Calculated properties

trigonal CaZn₂N₂ (P3̄m1) by HSE06+D3 → ΔH_f -0.53 eV atom⁻¹
tetragonal SrInP (P4/nmm) by r2SCAN → shear elastic modulus 26 GPa, Young's modulus E 64 GPa
orthorhombic Ce₂FeO₅ (Pnma) by r²SCAN+U → net spin moment 0.00 μB per atom
NiRhP (P4/nmm), (211) surface, no spin by r2SCAN → E_vac − E_F 4.95 eV